First-principles data

* near-interface oxygen vacancy in a-Al2O3/a-InGa3Zn2O8, 1.7 Å into the amorphous InGa3Zn2O8 from interface 2, total charge +1, reaction: H in the O vacancy → the vacancy + H on a nearby anion: HSE (remark: one path at one site in one model; an end point may not be fully relaxed; the path dips below its end; not checked against measurements) barrier height for the reverse reaction 1.59 eV, total-energy change from initial to final state 0.16 eV
* reaction Mo(C6H6)(CO)3* + O* → Mo(cyclo[CCHCHCHCHCH])(CO)3* + OH* on Mo(110): RPBE//rev-vdW-DF2 activation energy relative to the separately adsorbed reactants 2.66 eV
* InGaZnO4 (amorphous, quench rate = 3 K/ps), O atom (bonded to 2 In and 2 Zn at 2.00 to 2.25 Å), defect-free, melt-quenched sample 5: LAK on r2SCAN geometries (remark: such values missed their lab check; a learned potential made the glass) C_Q (e²qQ/h) of ¹⁷O 2.38 MHz
* Langmuir–Hinshelwood step Al(CH3)2* + WCl5* → Al(CH3)2Cl* + WCl4* on W(110): optB88-vdW//rev-vdW-DF2 (remark: this method puts whole depositions too far uphill) ΔE of reaction with adsorbates at infinite separation -0.58 eV
* Si–Si bond rupture in aqueous medium with NH3 as the etching species (silicon represented by the cluster Si(OH)3–SiH3), 3 additional explicit water molecules, 1 M etchant, associative mechanism: ωB97M-V/SMD//B3LYP-D4 (remark: this method missed its lab check) activation free energy at 25 °C (largest rise from the reactants or any earlier minimum) 95.0 kJ/mol, common logarithm of the transition-state theory (TST) rate per bond per second in 1 molar etchant at 25 °C -3.8, decimal logarithm of the second-order Eyring rate coefficient per bond in dm³ mol⁻¹ s⁻¹ at 25 °C and infinite dilution -3.8
* Br-substituted rutile TiO2(110) (initially bare, 5.2 O/nm² replaced, 2 Br per O), removal of one surface atom as TiBr4(g), simulation cell with a 1.15 nm² cross-section parallel to the surface: rev-vdW-DF2//r2SCAN+rVV10 (remark: not checked against measurements; a rebuilt layer, which a real surface needn't reach; an upper bound; sensitive to the slab's thickness) E_removal (easiest site found, any ligands from the surface) 1.54 eV
* amorphous In-Ga-Zn oxide (In:Ga:Zn = 10:1:1), In atom (with a share of the trapped electrons; neighbours O at 2.08, 2.13, 2.20 and 2.24 Å; nearest metal Zn at 2.85 Å; 2.09 Å from the defect) at an O vacancy (charge 0; the missing O was bonded to 3 In; nearest metals In at 2.0 Å, In at 2.1 Å, In at 2.3 Å, In at 2.9 Å and Zn at 3.2 Å): r²SCAN (remark: such values missed their lab check, which had only other elements; a learned potential made the glass; it may ionize in a larger cell) ¹¹⁵In C_Q -98 MHz, quadrupolar asymmetry parameter ηQ 0.47
* short-circuited TiN(111)/Hf0.5Zr0.5O2(001)/TiN(111) capacitor with a polar Pca2_1 film and Ti-terminated electrodes, 8 cation planes thick, ordered alloy, rock-salt TiN strained to fit the film, abrupt single-domain model, polarization counted from cubic fluorite, with 1 O added for each outermost cation at its top interface: PBEsol with a finer k-mesh on r2SCAN+rVV10 geometries (remark: not checked against measurements) energy asymmetry between the polar states, E(Pup) − E(P_down) -0.15 J/m²
* gas-phase dissociative electron attachment e⁻ + WF5(NHMe) → WF4(NHMe) + F⁻: PBE0-D3(BJ)//ωB97X-D3(BJ) (remark: not checked against measurements) thermochemical threshold at 0 K 1.12 eV
* bare Ru(0001), C atom (bonded to 3 H and C; one of 4 alike) of intact adsorbed Hf(NEtMe)4, coverage 0.63 per nm²: r2SCAN on r2SCAN+rVV10 geometries ground-state QTAIM charge of C 0.00 e, final-state partial charge on C from Bader analysis, including the charge of the core hole -1.14 e, Bader electrons gained by the adsorbate upon core-hole creation (overestimates the charge transfer) 0.52, range of initial-state C 1s core-level shifts among like atoms (max − min) 0.20 eV
* SiCl4 adsorbed on the hydroxylated monoclinic ZrO2 (001) surface (7.5 bridging OH/nm²), not dissociated, surface concentration 0.93E14 cm-2: r2SCAN+rVV10 total Bader charge summed over the adsorbate atoms, net of nuclear charge 0.07 e, vacuum-level change caused by the adsorbate 0.51 eV
* Al3Zr (zirconium trialuminide) (I4/mmm), vacancy-mediated Al self-diffusion jump, 2.93 Å hop from the 4d to the 4e Al sublattice, along (-0.5, 0, 0.12) in crystal coordinates, Al3Zr-type (D0_23) structure: r²SCAN (remark: not checked against measurements) migration barrier 1.18 eV, saddle-point energy relative to the final state of the forward jump 0.63 eV
* single gas-phase pair of neutral Sr and Ta atoms, lowest electronic state obtained, classical binary collision, repulsive part of the potential only, tantalum on strontium at rest, incident energy in the lab frame: scalar-relativistic r2SCAN (remark: not checked against measurements) Sn(E = 307 eV) 682 eV Å², Sn(E = 920 eV) 1310 eV Å², Sn(E = 3065 eV) 2470 eV Å², Sn(E = 9195 eV) 4100 eV Å²
* gaseous Sb(OMe)3, name: trimethoxoantimony: CCSD(T)//ωB97X-D3(BJ) (remark: not checked against measurements) vertical IP 9.91 eV, IE_ad 9.30 eV, EA_ad 0.16 eV, first VDE of the corresponding monoanion 1.95 eV
* gaseous ZnMe(tBu): PBE0-D3(BJ) μ 0.16 D, HOMO energy, E_HOMO -6.39 eV, computed HOMO–LUMO gap 6.04 eV, ZPE 407.9 kJ/mol, standard entropy S° at 298 K 390 J/(mol K), harmonic frequency of the mode with the highest IR intensity 2984 cm⁻¹
* wz-CoO(0001) with 5.7 bridging OH nm⁻², as a model of the native oxide on cobalt, reaction HfCl4 → HfCl3* + Cl* at a full inhibitor layer of butanethiol (bound by BuSH + OH* → C4H9S* + H2O; 5.7 per nm²), less one molecule per cell,, at a gas pressure of 10 Pa, in a 1.40 nm² simulation cell: transition-state theory on rev-vdW-DF2//r2SCAN+rVV10 (remark: not checked against measurements; from a constrained structure, not a true saddle; in the adsorbed product the ligand only bridges to the surface; other bonds change too; the top may be a constrained point on the way into the layer; this method nearly closes the oxide's gap; with estimated vibrations) log10 of net reaction events per site per second at 150 °C, disregarding competing reactions -9.7, log10 of net reaction events per site per second at 250 °C, disregarding competing reactions -8.2, log10 of net reaction events per site per second at 350 °C, disregarding competing reactions -8.7
* a 5-atom Sn cluster on bare TiN(100), lowest form found, unreacted with the surface: GGA-PBEsol (remark: the same calculation in r2SCAN+rVV10 missed its lab check; a larger cell may hold a lower, longer shape) energy gain per atom on clustering of isolated adatoms (positive if clustering is favorable) 0.32 eV, reaction energy for cluster(N) → cluster(N−1) + isolated adatom, all adsorbed 0.24 eV, energy cost of dividing into two surface-bound clusters with 3 and 2 atoms 0.23 eV
* tetragonal PbTiO3(001) thin film (space group P4mm) with platinum (001) top and bottom electrodes shorted together, 17 cation planes thick, ending in TiO2, at -1% biaxial strain, fcc Pt strained to fit the film, abrupt single-domain model, at the interface that the polarization points away from: r2SCAN+rVV10 (remark: not checked against measurements) O(film)–Pt(electrode) contacts per unit interface area 13.6 per nm², shortest contact distance between film O and electrode Pt atoms 2.06 Å, mean contact distance d(O_film–Pt_electrode) 2.06 Å, Ti(film)–Pt(electrode) contacts per unit interface area 27.1 per nm², shortest contact distance between film Ti and electrode Pt atoms 3.08 Å, mean contact distance d(Ti_film–Pt_electrode) 3.08 Å
* aqueous cleavage of the In-O bond of In(OH)2(H2O)-OSn(OH)3 (a cluster model of an oxide of In, Ga, Zn or Sn, such as IGZO or ITO) by HF with H3O⁺, 3 additional explicit water molecules, 1 M preassociated etchant, incoming ligand binds to the metal first: ωB97M-V/C-PCM//B3LYP-D4 (remark: this method missed its lab check; includes the metal's uptake of water; the metal may hold too few waters; forms with a further bridge, which can be much lower, were left out) reactant-complex free energy at 25 °C, referenced to the free reactants -166.7 kJ/mol, relative Gibbs energy of TS1 (In-F formation, 25 °C, separated reactants taken as zero) -130.2 kJ/mol, ΔG(INT) relative to isolated reactants (bond unbroken, new metal-bound group other than H₂O, T = 25 °C) -199.4 kJ/mol, Gibbs free energy of TS2 (In–O bond cleavage) relative to the separated reactants at 25 °C -128.3 kJ/mol, relative Gibbs energy of the post-reaction complex (25 °C, separated reactants as zero) -179.9 kJ/mol
* gas-phase dissociation SnMeCl2 → SnCl2 + CH3: ωB97M-V//ωB97X-D3(BJ) (remark: not checked against measurements) BDE at 0 K 0.97 eV
* C (Fd-3m), Cl on C's site, charge -2, spin 1/2, about Cs symmetry, nucleus: C with 3 C at 1.48 to 1.49 Å and 1 Cl at 2.06 Å, with the most spin: r2SCAN on HSE06 geometries (remark: in a test radical the isotropic part was over 25% off the all-electron value) isotropic ¹³C hyperfine coupling constant 212 MHz, b(¹³C) (where A∥ = a + 2b) 63.4 MHz
* *Al(CH3CH(CH2)CH3)3Cl → *Al(CH3CH(CH2)CH3)3 + *Cl on γ-TiAl(110) (Al-terminated): harmonic transition-state theory on rev-vdW-DF2 (remark: this method missed its lab check on barriers) log10 k_fwd (s⁻¹) at 200 °C 6.6, log10 k_fwd (s⁻¹) at 300 °C 7.8, log10 k_fwd (s⁻¹) at 400 °C 8.7, log₁₀(k_−1/s⁻¹), reverse step, per site with θ = 1 for each reacting adsorbate, T = 300 °C 10.1
* amorphous multicomponent oxide with In, Ga and Zn cations in a mole ratio of 3:1:1, In atom (bonded to 5 O; 2.24 Å from the defect) at an O vacancy (charge +2; the missing O was bonded to 2 In and 2 Zn; nearest metals In at 2.2 Å, In at 2.3 Å, Zn at 2.4 Å, Zn at 2.8 Å and Zn at 3.0 Å): LAK on r2SCAN geometries (remark: such values missed their lab check, which had only other elements; a learned potential made the glass; the sign means little, as η is near 1) ¹¹⁵In C_Q -383 MHz
* surface reaction SiCl3OCH(CH3)2(ads) → SiCl2OCH(CH3)2(ads) + Cl(ads) on C49-TiSi2(021) with Si termination (lattice parameters a < c < b): rev-vdW-DF2 (remark: the saddle is mainly another motion than the bond's breaking) Si-Cl separation at the saddle point for the dissociating bond 2.09 Å, magnitude of the imaginary frequency at the transition state in the rigid-slab approximation 99 cm⁻¹, net adsorbate charge at the transition state from Bader analysis -0.28 e, E_ZPE(TS) − E_ZPE(IS) -0.02 eV
* polar orthorhombic HfO2 (space group 29) with a cation-site Ti fraction of 6.25%, ε_biax = -2%, (001) film, one Hf30Ti2O64 SQS, monodomain, axes: 1 long, 3 along P (P = 0 in fluorite): r²SCAN (remark: not checked against measurements) elastic modulus C11 458 GPa, elastic modulus C22 424 GPa, elastic modulus C33 436 GPa, elastic modulus C23 152 GPa, elastic modulus C13 134 GPa, elastic modulus C12 192 GPa
* gas-phase reaction TiCl3(NEtMe) → TiCl3 + NEtMe: a collision-limit estimate on ωB97M(2)//PBE0-D3(BJ) (remark: not checked against measurements) log10(k∞,max/s⁻¹) at 200 °C -15.6, log10(k∞,max/s⁻¹) at 300 °C -9.5, log10(k∞,max/s⁻¹) at 400 °C -5.3
* an O vacancy holding one H in amorphous In-Ga-Zn oxide (In:Ga:Zn = 2:3:1), mean over 4 sites with 2 In + 2 Ga around the site, Fermi level at the conduction band minimum, against ½O2 and ½H2: HSE (remark: a learned potential made the glass; not checked against measurements; some of its traps are shallow in r2SCAN, and may ionise in a larger cell) formation energy at charge -1 4.79 eV
* bare GaAs(110), band of the Hf-Cl stretch of Cl bonded to Hf (the lower in wavenumber of 2 such; 2 modes per cell) at the reacting site after the step HfCl4 → HfCl3* + Cl*, cell covering 1.4 square nanometres: GGA-PBEsol (remark: not checked against measurements; the product may have lower forms; rough, from few k-points) IIR per cell (in-plane, x + y) 230 km/mol
* amorphous In-Ga-Zn oxide (In:Ga:Zn = 5:1:3), O atom (bonded to 3 In and 1 Zn; 3.62 Å from the defect) at interstitial H (charge +1; as a hydroxyl; nearest metals Zn at 2.3 Å, Zn at 2.6 Å, In at 2.6 Å, In at 2.6 Å and Ga at 2.8 Å): r²SCAN (remark: such values missed their lab check; a learned potential made the glass) C_Q (e²qQ/h) of ¹⁷O -0.81 MHz, quadrupolar asymmetry parameter ηQ 0.53
* the reaction CHOH* → HCO* + H* on Al-terminated θ-CuAl2(001): harmonic transition-state theory on rev-vdW-DF2 (remark: this method missed its lab check on barriers) log10 k_fwd (s⁻¹) at 200 °C 6.7, log10 k_fwd (s⁻¹) at 300 °C 7.8, log10 k_fwd (s⁻¹) at 400 °C 8.6, log₁₀(k_−1/s⁻¹), reverse step, per site with θ = 1 for each reacting adsorbate, T = 300 °C 2.6
* gaseous GaBr3(NHMe2), name: tribromo(dimethylamine)gallium: B2GP-PLYP-D3(BJ)//ωB97X-D3(BJ) (remark: not checked against measurements) vertical IP 9.89 eV, IE_ad 9.26 eV, EA_ad 0.78 eV, first VDE of the corresponding monoanion 2.35 eV
* SiO2(101) surface (α-cristobalite) bearing 4.9 OH/nm² as single silanols, reaction Mg-O-H* + HfCl4 → Mg-O-HfCl3* + HCl (next cycle's ligand exchange; following O-H* + MgCp2 → O-Mg(C5H5)* + CpH and then O-Mg(C5H5)* + H2O → O-Mg(OH)* + CpH; the grafted Mg is bonded to two O and one OH of the surface), cell cross-section 1.63 nm² parallel to the surface: r2SCAN+rVV10 (remark: this method missed its lab check on barriers; other bonds change too; the reference surface relaxed to a lower form) activation barrier from the adsorbed state 1.91 eV, apparent activation energy (TS relative to the separated reactants) -0.34 eV, backward barrier from the adsorbed products 0.27 eV, energetic span of the reaction path, desorption included (largest rise from any state to a later one) 2.15 eV